hexagonal LaPdCd [P-62m], (10-10) surface, 13.2 Å film by r²SCAN+D3(BJ)-ATM+SOC => E_vac − EF 2.88 eV